r²SCAN gives PtIr2Ge4 [C2/m, monoclinic] an average volume per atom of 17.9 A^3/atom.
r²SCAN+SOC gives Mg substituting for Ta in rock-salt TaC [Fm-3m] (1 in 16) (remark: doubtful) an electronic density of states near the Fermi level (within about 0.4 eV) of 0.316 states/eV per atom.
DD-PBE0 predicts that a neutral Sc-on-In antisite (site 3 of 4) in ScIn4GaN6 [Cm] (36-atom cell) has a computed widest DOS gap near the Fermi level EF of 1.794 eV and a computed E_gap (HOMO-LUMO) of 1.794 eV.
PET-OMat-S (machine-learned potential) gives MoVSi2Ge2 [Aem2, orthorhombic] an arithmetic mean of the Voigt and Reuss shear moduli of 124.8 GPa, a polycrystalline Young's modulus (Hill) of 298.0 GPa, a maximum phonon frequency at Γ (simulation cell) of 332.1 cm-1, an enthalpy of mixing ΔH_mix from the Cmme end members VMoGe4 and VMoSi4 of 35.96 meV/atom, a Hill-averaged Poisson ratio of 0.193 and a polycrystalline longitudinal sound velocity of 6.948 km/s.
PBEsol predicts that Pb substituting for In (14-fold site) in ZrTiPd2Cu2In2 [P-4m2] (1 in 8) has a substitution energy E_sub of 0.67 eV.
r²SCAN predicts that the point defect Fe_Ni (next to 2 Cr, 8 Ni and 2 Sb) in Ni6CrSb [P4/mmm, tetragonal] (1-in-24 replacement) has a unit-cell edge length a of 3.645 Å, a length of lattice vector c of 7.217 Å, a mean dopant–neighbour distance over the 12 closest atoms of 2.581 Å and a ΔV_atom/V_atom of 1.810 %.
HSE06 gives Zr substituting for Yb (20-fold site) in YbCuAl2 [C2/m] (1 in 9) (remark: doubtful: it includes the strain energy of another functional's geometry) a substitution energy E_sub of 0.44 eV.
HSE06+BSE predicts that lead hafnate [R-3c, rhombohedral] has a reflectance (589 nm) of 20.79 % and a refractive index at a wavelength of 589 nm of 2.676.
r²SCAN+rVV10 predicts that Mn4BrClI10 [Imm2, orthorhombic] has an average distance d_avg from Br to the 2 nearest atoms of 2.558 Å.
r²SCAN+rVV10 gives the neutral point defect Sc_i in Sc8N5 [R-3m, rhombohedral] (calculated in a cell of 52 atoms) an electronic density of states near the Fermi level (within about 0.4 eV) of 0.399 states/eV per atom.
In the lab, bulk La2O3 (P-3m1) shows a band gap of 6.0 eV. r²SCAN gives the (10-11) surface of hexagonal La2O3 [P-3m1] (8.9 Å film) a computed VBM–CBM gap of 1.64 eV.
SOGGA predicts that the point defect In_Zn (5-fold site) in SnZn3Pt4Ca2 [P-4m2, tetragonal] (1-in-12 replacement) (remark: doubtful: it includes the strain energy of another functional's geometry) has a substitution energy E_sub of 0.09 eV.
HSE06 predicts that Na3Li2RuO4 [C2] has a formation energy per atom of -1.45 eV/atom.
r²SCAN+D3(BJ)+SOC gives a (010)-oriented surface of Al5PAsSb3 [Imm2, orthorhombic] (8.4 Å thin film) (remark: doubtful: it includes the strain energy of another functional's geometry) a surface energy γ of 0.83 J m-2.
r²SCAN+D3(BJ) gives the neutral point defect B_S (site 3 of 5) in Sr2B2S5 [P1, triclinic] (calculated in a cell of 36 atoms) a total spin magnetic moment of the cell of 1 μ_B and a largest local magnetic moment (spin contribution) of 0.129 μ_B.
PBEsol predicts that GaAl3In2P4As2 [C2, monoclinic] has a formation energy per atom of -0.38 eV/atom.
PET-OMAD-S (machine-learned potential) predicts that the point defect Re_In in chalcopyrite AIS (1-in-8 replacement) has a substitution energy E_sub of 3.21 eV.
PBEsol predicts that a (110)-oriented surface of lanthanum antimonide [P4/mmm, tetragonal] (8.8 Å thin film) (remark: doubtful) has an electronic density of states near the Fermi level (within about 0.2 eV) of 0.531 states/eV per atom.
LDA gives a (10-11)-oriented surface of NiFe4 [R-3m, rhombohedral] (4.2 Å thin film) an E_vac − EF of 4.41 eV.
r²SCAN gives Ag4AlGa3Se8 [P1] a CBM effective mass of 0.12 m0.
r²SCAN predicts that W substituting for Sb in Ca2BiSbO6 [R-3] (1 in 4) has a unit-cell edge length a of 5.885 Å, a length of lattice vector c of 14.02 Å, a mean dopant–neighbour distance over the 6 closest atoms of 1.974 Å and a ΔV_atom/V_atom of -0.487 %.
PBEsol predicts that the neutral point defect Va_Ti (next to 4 S and 2 Se) in a sheet of Ti2Hf3S4Se6 (vs. pure elements, 30 atoms/cell) (remark: doubtful: the cell, or its vacuum, may be too small for this result) has an E_f of 5.60 eV.
r²SCAN gives a (010)-oriented surface of ZnAu3Y3Mg2 [Amm2, orthorhombic] (13.0 Å thin film) a surface energy γ of 1.35 J m-2.
r²SCAN predicts that the point defect Si_Ge (8-fold site) in hafnium digermanide [C2/c, monoclinic] (1-in-20 replacement) has an electronic density of states near the Fermi level (within about 0.4 eV) of 0.272 states/eV per atom.
PBEsol predicts that a (10-10)-oriented surface of In3Ti2Hf3 [P6_3/mcm, hexagonal] (14.2 Å thin film) has an electronic density of states near the Fermi level (within about 0.2 eV) of 1.283 states/eV per atom.
BEEF-vdW gives AuMg2Ba [Cmcm, orthorhombic] an electronic density of states near the Fermi level (within about 0.2 eV) of 0.564 states/eV per atom.
MVS predicts that a (010) slab of AgPt5Ca6 (~7 Å slab cut parallel to {110} of the cubic parent structure, with Mg occupying the outermost Ca sites) (remark: doubtful) has an electronic density of states near the Fermi level (within about 0.2 eV) of 0.349 states/eV per atom.
r²SCAN predicts that I substituting for Te (site 2 of 2) in Zn5STe4 [Cm] (1 in 12) has a computed widest DOS gap near the Fermi level EF of 1.568 eV and a computed E_gap (HOMO-LUMO) of 0.000 eV.
PET-OMat-S (machine-learned potential) predicts that a (110)-oriented surface of ZnRhRuTi [F-43m, cubic] (10.6 Å thin film) has a surface energy γ of 1.91 J m-2.
AM05 predicts that the neutral point defect Nb_Pd (site 3 of 4) in Pd9Nb2Y [P4/mmm, tetragonal] (vs. pure elements, 24 atoms/cell) (remark: doubtful: it includes the strain energy of another functional's geometry) has an E_f of -0.04 eV.
r²SCAN+SOC predicts that Mg3Ir2CuIn3 [P-62m] has an electronic density of states near the Fermi level (within about 0.4 eV) of 0.403 states/eV per atom.
HSE06 gives Al3CrLa2 [P6_3/mmc, hexagonal] an electronic density of states near the Fermi level (within about 0.4 eV) of 0.453 states/eV per atom, a spin polarization near EF of 15.02 % and a largest local magnetic moment (spin contribution) of 3.970 μ_B.